the reaction Ti(CH3CH(CH3)O)(NH)* → Ti(NH)* + CH3CH(CH3)O* on N/Ti-terminated TiN(100) / optB88-vdW//rev-vdW-DF2 (remark: this method puts whole depositions too far uphill) / energy change of the surface reaction, each species adsorbed on its own: 1.61 eV
gaseous TaFCl4⁺, doublet, cation of: tetrachlorofluorotantalum / ωB97X-D3(BJ) / minimum stockholder (Hirshfeld) spin population at an individual Cl atom: 0.00 / most positive spin population of an individual chlorine atom from Hirshfeld analysis: 0.50
aqueous cleavage of the Ti-N bond of Ti(OH)3-NH2 (a cluster model of the oxidised surface of a nitride of Ti) by HO2⁻ (keeping its O-O bond), extra explicit waters: 3, etchant: 1 M, path: new group binds to the metal first / LC-ωPBE-D3(BJ)/SMD//B3LYP-D4 (remark: this method missed its lab check; includes the metal's uptake of water; the metal may hold too few waters) / G(reactant complex) − G(separated reactants) at 25 °C: -38.9 kJ/mol / Gibbs free energy change at 25 °C from the separated reactants to transition state 1 (Ti-O bond-forming step): 4.4 kJ/mol / G(intermediate) − G(separated reactants) at 25 °C (bond intact, new non-aqua ligand on the metal): -42.7 kJ/mol / ΔG‡(TS2) with respect to the separated reactants for Ti–N bond scission at 25 °C: -16.2 kJ/mol / ΔG(separated reactants → product complex) at 25 °C: -56.7 kJ/mol
the gas-phase dissociative ionization e⁻ + InMe3(py) → InMe3 + pyridine⁺ + 2 e⁻, py: pyridine / B2GP-PLYP-D3(BJ)//ωB97X-D3(BJ) (remark: not checked against measurements) / minimum energy thermochemically required for the reaction at 0 K: 9.91 eV
amorphous La2Si2O7, reaction La-O + HF → La-F + H-O of one molecule with one La-O bond, lowest found in a search over such bonds / r2SCAN+rVV10 (remark: this method missed its lab check on reaction energies; a learned potential made the glass; the search is unsure in glasses with a metal; the attacked bond doesn't fully break) / energy change on reaction, starting from the free gas and the gas-free glass (negative when favoured): -2.69 eV
CsCl-type LiAg [Pm-3m], r2SCAN structure / r2SCAN / ρ₀λ product (constant mean free path approximation): 9.73 ×10⁻¹⁶ Ω m²
gas-phase dissociative ionization e⁻ + BMeI → BI⁺ + CH3 + 2 e⁻ / PBE0-D3(BJ)//ωB97X-D3(BJ) (remark: not checked against measurements) / minimum energy thermochemically required for the reaction at 0 K: 12.29 eV
freestanding corundum-type Al2O3 (α phase, R-3c) nanosheet with (10-10) faces and a thickness of 12 cation layers, planes indexed in a 4.8 × 4.8 × 13.0 Å lattice, strained by -2% along both in-plane axes, bare surfaces / r2SCAN+rVV10 (remark: not checked against measurements) / separation of cation layers 1 and 2 (layer 1 outermost, mean of the two faces): 1.380 angstrom / separation of cation layers 2 and 3 (layer 1 outermost, mean of the two faces): 1.541 angstrom / separation of cation layers 3 and 4 (layer 1 outermost, mean of the two faces): 1.368 angstrom / separation of cation layers 4 and 5 (layer 1 outermost, mean of the two faces): 1.410 angstrom / separation of cation layers 5 and 6 (layer 1 outermost, mean of the two faces): 1.377 angstrom / separation of cation layers 6 and 7 (layer 1 outermost, mean of the two faces): 1.400 angstrom
alpha-quartz SiO2 [No. 154], complex formed by nitrogen incorporated on the oxygen sublattice and an oxygen vacancy, defect charge of -1 / r2SCAN (remark: such values missed their lab check; the frozen core may make Si's shifts 10 to 20% too large) / initial-state chemical shift of the silicon 2p binding energy for one atom 0.8 Å from the centre of the defect, referenced to the perfect lattice: -2.35 eV / initial-state chemical shift of the silicon 2p binding energy for one atom 2.3 Å from the centre of the defect, referenced to the perfect lattice: -1.33 eV / initial-state chemical shift of the silicon 2p binding energy for one atom 2.7 Å from the centre of the defect, referenced to the perfect lattice: -2.00 eV
Si(001)-2x1:Cl, reaction H(g) + Cl* → HCl(g) (abstraction by a radical) at a surface Si atom, surface supercell of 2.36 nm² / HSE06-D3(BJ)//r2SCAN+rVV10 with a CCSD(T) cluster correction (remark: r2SCAN+rVV10 missed its lab check on barriers) / ΔE‡ (from the adsorbed state): 0.52 eV / transition state energy with respect to the isolated reactants: 0.50 eV / Eb,rev referenced to the adsorbed products: 1.04 eV / overall kinetic barrier for reaction and desorption (largest cumulative climb between any state and a later one): 0.52 eV
amorphous phase of InGaZnO4 (270 K/ps quench), O atom (bonded to 1 In and 3 Zn; to 1 In, 1 Ga and 2 Zn without the defect; 2.25 Å from the defect) at an O vacancy (charge +2; the missing O was bonded to 1 In, 1 Ga and 2 Zn; nearest metals Zn at 1.6 Å, In at 2.3 Å, Zn at 2.3 Å, Ga at 2.7 Å and In at 3.4 Å) / r2SCAN (remark: not checked against measurements; a learned potential made the glass; without the cell's charged background, about 0.2 eV higher per unit of positive charge; with the core hole its sign may differ) / ΔEB(O 1s, initial state) with respect to the pristine-film O average: 0.16 eV / change in the atom's initial-state O 1s binding energy on introducing the defect: -0.17 eV
rutile SnO2 [No. 136], interstitial molybdenum / r2SCAN with HSE06 band edges (remark: a lower state may be missing; less sure for a partly filled d or f shell; an unsure finite-size correction; the host's gap may be too narrow; the guest may have taken a host atom's site) / trap level Et − Ev (6+/5+): 0.52 eV / trap depth Ec − Et (6+/5+): 2.33 eV
aqueous reaction CH3C(O)OOH + H15FOSi10 (SMILES O[Si]1(F)[SiH]2[SiH2][SiH]3[SiH2][SiH]([SiH2]2)[SiH2][SiH]1[SiH2]3) → CH3COOH + H15FO2Si10 (SMILES O[Si]1(F)O[SiH]2[SiH2][SiH]3[SiH2][SiH]([SiH2]2)[SiH2][SiH]1[SiH2]3), 1 M in pure H2O, no dissociation, no explicit solvent waters / LC-ωPBE-D3(BJ)/SMD//B3LYP-D4 (remark: checked against only a few measurements) / free-energy change ΔG from reactants to products at 25 °C: -510.2 kJ/mol
Cu at the Σ11 (113)[1-10] symmetric tilt grain boundary in fcc Ir, 1.17 solute atoms per nm² / PBEsol (remark: the same calculation in r2SCAN missed its lab check) / most negative segregation energy among the sites, from the most stable site in bulk Ir (negative = attractive): -0.23 eV
cyclo-CH2CH2CH2CHCHCH adsorbed on Rh(111) / RPBE//rev-vdW-DF2 (remark: the same calculation in rev-vdW-DF2 missed its lab check) / E_form using CH4 gas and H2 gas as references: 6.22 eV
A-La2O3, scandium incorporated on the lanthanum sublattice / HSE06 (remark: the carriers may be the host's own; a charge may not be stable) / highest thermodynamically stable charge state: 2 e
hydrogenated amorphous silicon carbonitride (SiCN:H) with 39% H (modelled as Si36N22C28H54), reaction Si-C + HBr → Si-Br + H-C of one molecule with one Si-C bond, lowest found in a search over such bonds / PBE0-D3(BJ) on r2SCAN+rVV10 geometries (remark: the same calculation in r2SCAN+rVV10 missed its lab check on reaction energies; the glass is a bond-switching model) / energy change on reaction, starting from the free gas and the gas-free glass (negative when favoured): -1.58 eV
(In, Nb):ZrO2, antipolar orthorhombic Pbca, In/(all cations) = 12.5%, Nb/(all cations) = 12.5%, zero external stress, random alloy modelled by one Zr24In4Nb4O64 SQS / r2SCAN+rVV10 (remark: not checked against measurements) / shortest pseudocubic lattice parameter: 5.016 angstrom / intermediate pseudo-cubic cell parameter: 5.076 angstrom / pseudocubic long-axis length: 5.244 angstrom
amorphous Al3Hf (a-Al3Hf), melt-quench model / PBEsol (remark: a learned potential made the glass) / minimum Hf–Hf nearest-neighbour separation: 2.90 angstrom / shortest Hf–Al distance: 2.60 angstrom / minimum Al–Al nearest-neighbour separation: 2.43 angstrom
pair of neutral Cs and Os atoms in vacuum, lowest potential curve found, separated-atom asymptote set to zero / scalar-relativistic MP2 (remark: not checked against measurements) / potential energy of interaction with the atoms 1.1 Å apart: 213.1 eV
amorphous Si3N4 film surface with NH2 and NH site densities of 4.3 and 4.3 nm⁻², respectively, tricarbonyl(1,3-cyclohexadiene)ruthenium adsorbed on a full inhibitor layer of acetic acid (bound by AcOH + NH2* → C2H3O2* + NH3; 4.3 per nm²), supercell area of 1.16 nm² / HSE06-D3(BJ)//r2SCAN+rVV10 (remark: not checked against measurements; one patch of a glass that a learned potential made; the slab has a lower form) / adsorption energy of the intact molecule, negative when bound: -0.75 eV
C11b MoSi2(110) / C54 TiSi2(001) junction, listed from the bottom up, strained by up to 2.8%, close-packed rows parallel, with a the shortest axis and c the longest / r2SCAN (remark: this method missed its lab check; an idealized interface) / work of adhesion per unit area for TiSi2 atop MoSi2: 4.14 J/m2
W [No. 229], interstitial chlorine / r2SCAN + defect scattering theory (remark: spin-orbit coupling would change it) / specific residual resistivity (dilute limit): 16.1 μΩ cm per at.%
junction of two C11b-phase MoSi2(110) electrodes with interfacial F at an areal density of 2.8 atoms nm⁻², bottom-up layer sequence, 0° between close-packed rows / LDA + Landauer transport (remark: the same calculation in r2SCAN missed its lab check on sharp joins of pure metals; an idealized interface; sensitive to the cell, as the crystal has few channels; its magnetic state is unsure) / RA product: 17.5 fΩ m² / average reflection probability R: 68.0 % / Landauer conductance per unit area: 0.03886 ×10¹⁵ S/m²